First-principles data

## amorphous InGaZnO4 (cooled at 270 K/ps), In atom (neighbours O at 2.05, 2.10, 2.14, 2.16, 2.41 and 2.60 Å; nearest metal Zn at 2.91 Å; 3.26 Å from the defect) at interstitial H (charge +1; as a hydroxyl; nearest metals Zn at 2.3 Å, In at 2.5 Å, Zn at 2.8 Å, In at 2.9 Å and Zn at 3.1 Å)
LAK on r²SCAN geometries results
remark: such values missed their lab check, which had only other elements; a learned potential made the glass
¹¹⁵In nuclear quadrupole coupling constant (C_Q): -140 MHz
quadrupolar asymmetry: 0.40